## H transfer to the surface, BH2OC(CH3)(CHC(CH3)(O))* → BHOC(CH3)(CHC(CH3)(O))* + H*, on Co(0001)
harmonic transition-state theory on r²SCAN+rVV10//rev-vdW-DF2 results
remark: the same calculation in rev-vdW-DF2 missed its lab check on barriers; a lower, chelated state may have been missed
log10 of the forward rate constant in s⁻¹ (200 °C): 9.6
log10 of the forward rate constant in s⁻¹ (300 °C): 10.3
log10 of the forward rate constant in s⁻¹ (400 °C): 10.8

## H3PO4-induced splitting of Ga(OH)2(H2O)-AsH2 (GaAs model cluster) at its Ga–As bond under aqueous conditions, 1 M etchant, 6 more waters treated explicitly, bond from the metal to the incoming group forms first
ωB97M-V/SMD//B3LYP-D4 results
remark: this method missed its lab check; includes the metal's uptake of water; the metal may hold too few waters
Gibbs energy of the reactant complex relative to the separated reactants (25 °C): -18.8 kJ/mol
Gibbs energy of the first transition state relative to the separated reactants (Ga-O forms, 25 °C): 5.1 kJ/mol
Gibbs energy of the first intermediate relative to the separated reactants (with the bond whole and a new group other than water on the metal, 25 °C): -35.9 kJ/mol
Gibbs energy of the second transition state relative to the separated reactants (H transfer, 25 °C): 45.4 kJ/mol
Gibbs energy of the second intermediate relative to the separated reactants (with the bond whole and a new group other than water on the metal, 25 °C): -6.6 kJ/mol
Gibbs energy of the product complex relative to the separated reactants (25 °C): -30.4 kJ/mol

## Ga on Hf's site near the interface of amorphous HfO2 on amorphous InGa3Zn2O8, 5.8 Å into the amorphous HfO2 from interface 2, at a site bonded to 7 O, Fermi level at the VBM of amorphous InGa3Zn2O8, against α-Ga and hcp Hf
HISS results
remark: one site in one model; a hybrid's energy for a metal is a doubtful reference; not checked against measurements
formation energy (charge +1): 5.60 eV
formation energy (charge 0): 8.07 eV

## Nb2N in No. 162, palladium interstitial defect (Pd_i)
RPBE on r²SCAN geometries results
remark: not checked against measurements; a lower, disordered structure isn't counted
solution energy (against bulk Pd): 5.36 eV

## gas-phase dissociative electron attachment e⁻ + WCp(NO) → W(NO)⁻ + Cp
CCSD(T)//ωB97X-D3(BJ) results
remark: not checked against measurements; some of this molecule's thresholds have a large triples correction; a ground state's spin is unsure
thermochemical threshold energy at 0 K: 2.37 eV

## W growth on W(110) by thermal ALD, half-cycle A: WOCl4, half-cycle B: CH3CH(CH3)OH, doses: 10 Pa for 2 s then 100 Pa for 10 s, with 5 s purges
a mean-field microkinetic model on r²SCAN+rVV10//rev-vdW-DF2 (worse than guessing on published processes) results
remark: this model missed its lab check; no growth of W; that may be false, as this functional puts deposition too far uphill
net W growth per cycle (100 °C): 0.00 atoms/nm²

## gas-phase dissociative electron attachment e⁻ + GeCl3(NHMe) → GeCl2(NHMe)⁻ + Cl
CCSD(T)//ωB97X-D3(BJ) results
remark: not checked against measurements
thermochemical threshold energy at 0 K: 0.79 eV

## Ru(cyclo[C(CH2CH2)CHCHCHCHCH])/Ru(10-15) with a preadsorbed O coverage of 13.3 atoms nm⁻², lateral cell area: 1.35 nm²
rev-vdW-DF2 results
remark: the layer rearranges into a higher form than its reference, and a lower one may exist; the search may have missed a lower arrangement of the layer
net Bader charge on the adsorbate: 1.19 e
work function change on adsorption: -1.13 eV
highest harmonic wavenumber of the adsorbate: 3104 cm-1

## the sublimation Hf2(C7H17N2O)2(OEt)6(s) → Hf2(C7H17N2O)2(OEt)6(g) (C7H17N2O has SMILES CN(C)CC([O-])CN(C)C), molecular crystal, space group P-1, 2 formula units per primitive cell, hypothetical packing copied from the Ti analogue, an ordered model of a disordered crystal
r²SCAN-D4//rev-vdW-DF2 results
remark: the same calculation in rev-vdW-DF2 missed its lab check on differences between like compounds
static sublimation energy (no vibrations): 170.7 kJ/mol
sublimation enthalpy at 298 K (estimated as the static energy minus 2RT): 165.7 kJ/mol
D4 dispersion part of the static sublimation energy: 116.8 kJ/mol

## diffusion of the pair of substitutional Cl and a vacancy on Si sites along the (114)[1-10] symmetric tilt grain boundary in C11b MoSi2
DFT (r2SCAN) results
remark: not checked against measurements
segregation energy from the same defect in bulk MoSi2 (negative if bound): -3.22 eV

## Bi/Na-substituted SrTiO3 in the perovskite structure (1 Sr-site Bi and 1 Sr-site Na per 8 f.u.), relaxed to zero stress, lowest-energy configuration sampled, SG P1
DD-PBE0 on r²SCAN+rVV10 geometries results
remark: not checked against measurements; functionals give different space groups
calculated band gap: 3.5 eV

## isolated Fe adatom at the A step of stepped Ni(111) (square microfacet)
RPBE results
energy at the step's foot relative to the terrace: -0.818 eV

## Rh2Si in No. 62, Co2Si prototype, b < a < c setting, [100] tensile loading, other stresses relaxed to zero
DFT (r2SCAN) results
stiffness of the softest long-wavelength acoustic wave (at 17.5% tensile strain): 8.7 GPa

## bare, unpassivated (100) TiN, Cl atom (bonded to Mo, and to Ti of the surface; one of 3 alike) of intact adsorbed MoOCl4, at a coverage of 0.86/nm²
RPBE ΔSCF on r²SCAN+rVV10 geometries results
remark: its lab check passed, but had no case like this; partly dissociated, with a bond stretched by over 18%; may be in another magnetic state
core-level Cl 2p3/2 binding energy (from the Fermi level, calibrated to one measured line): 198.59 eV

## hydroxylated m-ZrO2(-111) with 4.5 bridging OH per nm², reaction O-Zr(OMe)3* + H2O → O-Zr(OH)(OMe)2* + MeOH (co-reactant's ligand exchange; following O-H* + Zr(OMe)4 → O-Zr(OMe)3* + MeOH; the grafted Zr is bonded to two O of the surface), lateral cell size 1.33 nm²
HSE06-D3(BJ)//r²SCAN+rVV10 results
lowest unoccupied level of the slab (after the step, with any gaseous product gone, relative to vacuum): -1.30 eV

## bare (0001) surface of α-Al2O3, band of the umbrella of CH3 bonded to N (3 modes per cell) at the reacting site after the step SiMe2(NMe2)2 → SiMe2(NMe2)* + NMe2*, A_cell = 1.4 nm²
rev-vdW-DF2 results
remark: not checked against measurements; other bonds also changed, which the equation doesn't show; the product may have lower forms
infrared intensity (per cell, field normal to the surface): 0.6 km/mol

## 4H-SiC, complex of a silicon vacancy and a fluorine interstitial defect (V_Si–F_i), k configuration on the Si sublattice, M(q = -2) = 1 μ_B, M(q = -3) = 0 μ_B
DFT (r2SCAN) results
remark: this method missed its lab check
transition level above valence band (-2/-3): 2.59 eV
transition level below conduction band (-2/-3): 0.02 eV

## IrAl in Pm-3m, Nb migration by the vacancy mechanism, on Al's site, paired with a vacancy of Al
RPBE on r²SCAN geometries results
remark: the same calculation in r2SCAN missed its lab check; may not be converged with the cell's size
activation energy of diffusion at a fixed vacancy concentration: 2.99 eV

## TiSi2O6 with an amorphous structure, one Xe atom
r²SCAN on r²SCAN+rVV10 geometries results
remark: not checked against measurements; a learned potential made the glass; in some cells counted from a lower form of the glass
solution energy at the lowest site (from the free gas, negative if bound, median over 5 cells): 0.14 eV

## monoclinic HfO2 in P21/c, F on O's site next to Y on Hf's site, charge -1, spin 1/2, on the O site with 3 Hf at a mean 2.08 Å, about C1 symmetry, nucleus: Y with 6 O at 2.15 to 2.33 Å and 1 F at 2.24 Å, part of the defect, 4.22 Å from the atom with the most spin
r²SCAN on HSE06 geometries results
net spin on the atom (in its Voronoi cell): 0.000 electrons

## amorphous In-Ga-Zn oxide (In:Ga:Zn = 2:1:3), O atom (bonded to 2 In and 1 Ga; to 3 In and 1 Ga without the defect; 3.59 Å from the defect) at an O vacancy holding two H (charge +2; as one H on metal and a hydroxyl; the missing O was bonded to 1 Ga and 3 Zn; nearest metals Zn at 1.9 Å, Zn at 2.0 Å, Zn at 2.3 Å, Ga at 3.1 Å and Zn at 3.4 Å)
DFT (r2SCAN) results
remark: not checked against measurements; a learned potential made the glass; without the cell's charged background, about 0.2 eV higher per unit of positive charge; with the core hole its sign may differ
initial-state O 1s binding-energy shift (relative to its element's mean in the defect-free film): -0.29 eV
initial-state O 1s binding-energy shift (relative to the same atom without the defect): -0.44 eV

## a-InGaZnO4 terminated by OH at an areal density of 6.9 nm⁻², band of the rock of CH3 bonded to C (mixed with the rock of CH2 bonded to C and N; the higher in wavenumber of 2 such; one mode per cell) at the reacting site before the step O-SiH2(NEt2)* + H2O → O-SiH2(OH)* + HNEt2 (earlier: SiH2(NEt2)2 binds at O-H and loses NEt2 as HNEt2), A_cell = 1.2 nm²
rev-vdW-DF2 results
remark: not checked against measurements; one small patch, and a learned potential made the glass
infrared intensity (per cell, field normal to the surface): 3.0 km/mol

## silicon-rich amorphous SiN:H containing 13 at.% hydrogen (modeled as Si52N56H16), reaction Si-H + HBr → Si-Br + H2 of one molecule with one Si-H bond, one representative 1.49 Å bond, attacked Si coordinated by 2 H and 2 N, leaving H by 1 Si
PBE0-D3(BJ) on r²SCAN+rVV10 geometries results
remark: the glass is a bond-switching model
calculated gap of the cell at Γ (before the molecule comes): 3.99 eV
calculated gap of the cell at Γ (with the molecule beside it, before it reacts): 4.01 eV
calculated gap of the cell at Γ (at the transition state): 3.98 eV
calculated gap of the cell at Γ (in the product): 3.96 eV

## 2×1-reconstructed Si(100) slab with both atoms of every dimer singly F-terminated, C atom (in C5H2F6O2; bonded to O and 2 C) of reacted hexafluoroacetylacetone (enol) (inserted into a surface Si-Si bond), at a coverage of 0.85/nm²
r²SCAN ΔSCF on r²SCAN+rVV10 geometries results
remark: not checked against measurements; other products may be lower
core-level C 1s binding-energy shift (relative to C bonded to O and 2 C in gaseous Hhfac, 1.23, 1.43 and 1.54 Å from its heavy neighbours): -1.95 eV
initial-state part of the C 1s shift (relative to C bonded to O and 2 C in gaseous Hhfac, 1.23, 1.43 and 1.54 Å from its heavy neighbours): -0.30 eV
final-state (screening) part of the C 1s shift (relative to C bonded to O and 2 C in gaseous Hhfac, 1.23, 1.43 and 1.54 Å from its heavy neighbours): -1.65 eV